Computed values

When ZrSnF₆ in R-3 is calculated with a symmetry test for piezoelectricity, the unsigned longitudinal piezoelectric modulus d in the c direction is 0.0 pC/N, the maximum thickness-extensional electromechanical coupling k_t² is 0.0 %, the maximum longitudinal piezoelectric strain coefficient is 0.0 pC/N, the largest e33 over all crystal orientations is 0.00 C m⁻², the highest e31,f of a substrate-clamped film is 0.00 C m⁻² and the maximum longitudinal piezoelectric voltage coefficient is 0 mV m/N.
When ZrTiO₄ in Cmm2 is calculated with r2SCAN, for one domain at 0 K, the unsigned longitudinal piezoelectric modulus d in the c direction is 11.0 pC/N.
We ran LDA, for one domain at 0 K on KAlSiS4 in I-4 and found that its unsigned longitudinal piezoelectric modulus d in the c direction is 0.0 pC/N.
We ran r2SCAN, for one domain at 0 K on CaZnAsH in P3m1 and found that its unsigned longitudinal piezoelectric modulus d in the c direction is 16.1 pC/N.
We ran r2SCAN, for one domain at 0 K on MoO₃ in Pc and found that its unsigned longitudinal piezoelectric modulus d in the c direction is 77.6 pC/N.
When BaCuBr₃ in Cc is calculated with r2SCAN+rVV10, for one domain at 0 K, the unsigned longitudinal piezoelectric modulus d in the c direction is 5.1 pC/N.
We ran a symmetry test for piezoelectricity on antifluorite Na₂S and found that its unsigned longitudinal piezoelectric modulus d in the c direction is 0.0 pC/N, its maximum thickness-extensional electromechanical coupling k_t² is 0.0 %, its maximum longitudinal piezoelectric strain coefficient is 0.0 pC/N, its largest e33 over all crystal orientations is 0.00 C m⁻², its maximum longitudinal piezoelectric voltage coefficient is 0 mV m/N and its piezoelectric d coefficient for hydrostatic loading is 0.0 pC/N.
We ran r2SCAN+rVV10, for one domain at 0 K on BaSnP₂Se₆ in P2₁ and found that its unsigned longitudinal piezoelectric modulus d in the c direction is 0.0 pC/N.
We ran r2SCAN+rVV10, for one domain at 0 K on LiCaYN₂ in P3m1 and found that its unsigned longitudinal piezoelectric modulus d in the c direction is 13.7 pC/N.
We ran r2SCAN, for one domain at 0 K on NaPbF₃ in P6₃ and found that its unsigned longitudinal piezoelectric modulus d in the c direction is 19.9 pC/N.
When NaZnP in F-43m is calculated with r2SCAN, for one domain at 0 K, the unsigned longitudinal piezoelectric modulus d in the c direction is 0.0 pC/N.
When Sr₂BiScO₆ in R-3 is calculated with a symmetry test for piezoelectricity, the unsigned longitudinal piezoelectric modulus d in the c direction is 0.0 pC/N, the maximum thickness-extensional electromechanical coupling k_t² is 0.0 %, the maximum longitudinal piezoelectric strain coefficient is 0.0 pC/N, the largest e33 over all crystal orientations is 0.00 C m⁻², the highest e31,f of a substrate-clamped film is 0.00 C m⁻² and the maximum longitudinal piezoelectric voltage coefficient is 0 mV m/N.
When LiNbO3-type MgTiO3 in R3c is calculated with r2SCAN, for one domain at 0 K, the unsigned longitudinal piezoelectric modulus d in the c direction is 7.5 pC/N.
When hexagonal K₂GeF₆ in P6₃mc is calculated with r2SCAN, for one domain at 0 K, the unsigned longitudinal piezoelectric modulus d in the c direction is 1.7 pC/N.
When Zn₃In₂O₆ in R3m is calculated with r2SCAN, for one domain at 0 K, the unsigned longitudinal piezoelectric modulus d in the c direction is 3.9 pC/N.
We ran r2SCAN, for one domain at 0 K on Dy3WO6(BO3) in P63 and found that its unsigned longitudinal piezoelectric modulus d in the c direction is 1.2 pC/N.
We ran a symmetry test for piezoelectricity on SrIBr in Pnma and found that its unsigned longitudinal piezoelectric modulus d in the c direction is 0.0 pC/N, its maximum thickness-extensional electromechanical coupling k_t² is 0.0 %, its maximum longitudinal piezoelectric strain coefficient is 0.0 pC/N, its largest e33 over all crystal orientations is 0.00 C m⁻², its highest e31,f of a substrate-clamped film is 0.00 C m⁻² and its maximum longitudinal piezoelectric voltage coefficient is 0 mV m/N.
We ran r2SCAN, for one domain at 0 K on rhombohedral KIO₃ and found that its unsigned longitudinal piezoelectric modulus d in the c direction is 63.3 pC/N.
We ran r2SCAN, for one domain at 0 K on NaMgF3 in R3c and found that its unsigned longitudinal piezoelectric modulus d in the c direction is 16.1 pC/N.
We ran r2SCAN+rVV10, for one domain at 0 K on Na₂BiCuCl₆ in R3 and found that its unsigned longitudinal piezoelectric modulus d in the c direction is 17.3 pC/N.
When KNa₂(IO₃)₃ in P3c1 is calculated with r2SCAN, for one domain at 0 K, the unsigned longitudinal piezoelectric modulus d in the c direction is 38.1 pC/N.
We ran r2SCAN, for one domain at 0 K on SrZnOSe in P6₃mc and found that its unsigned longitudinal piezoelectric modulus d in the c direction is 5.7 pC/N.
We ran PBEsol, for one domain at 0 K on La₃MgGa₃Si₂O₁₄ in P321 and found that its unsigned longitudinal piezoelectric modulus d in the c direction is 0.0 pC/N.
When RbNaSiO₃ in Aea2 is calculated with r2SCAN, for one domain at 0 K, the unsigned longitudinal piezoelectric modulus d in the c direction is 10.3 pC/N.
When CaMg₂GaN₃ in R3m is calculated with r2SCAN, for one domain at 0 K, the unsigned longitudinal piezoelectric modulus d in the c direction is 2.4 pC/N.
When aluminogermanate sodalite Li₄Al₃Ge₃O₁₂Cl is calculated with r2SCAN, for one domain at 0 K, the unsigned longitudinal piezoelectric modulus d in the c direction is 0.0 pC/N.
We ran r2SCAN, for one domain at 0 K on K2Na(IO3)3 in P3c1 and found that its unsigned longitudinal piezoelectric modulus d in the c direction is 64.2 pC/N.
We ran PBEsol, for one domain at 0 K on Li₃BiBrCl₅ in P1 and found that its unsigned longitudinal piezoelectric modulus d in the c direction is 0.5 pC/N.
We ran r2SCAN, for one domain at 0 K on Cs₂Mo₃O₉(TeO₃) in P6₃ and found that its unsigned longitudinal piezoelectric modulus d in the c direction is 23.4 pC/N.
We ran a symmetry test for piezoelectricity on NaLiS in P6₃/mmc and found that its unsigned longitudinal piezoelectric modulus d in the c direction is 0.0 pC/N, its maximum thickness-extensional electromechanical coupling k_t² is 0.0 %, its maximum longitudinal piezoelectric strain coefficient is 0.0 pC/N, its largest e33 over all crystal orientations is 0.00 C m⁻², its highest e31,f of a substrate-clamped film is 0.00 C m⁻² and its maximum longitudinal piezoelectric voltage coefficient is 0 mV m/N.
When CsPbClF₂ in I4mm is calculated with r2SCAN+rVV10, for one domain at 0 K, the unsigned longitudinal piezoelectric modulus d in the c direction is 2.6 pC/N.
When Li₂HgGeO₄ in I-42m is calculated with PBEsol, for one domain at 0 K, the unsigned longitudinal piezoelectric modulus d in the c direction is 0.0 pC/N.